Computed values

a bilayer of MoSSe (S-Mo-Se from the bottom) on MoSSe (Se-Mo-S from the bottom) midway between AbA BcB and AbA CaC stacking, under a vertical pressure of 8 GPa, sites lettered from the bottom, anions in capitals / optB86b-vdW (remark: not checked against measurements; sensitive to the choice of valence shells) / enthalpy relative to AbA BcB stacking: 61.18 meV per unit cell / vertical distance between the nearest atomic planes of adjacent layers: 2.593 angstrom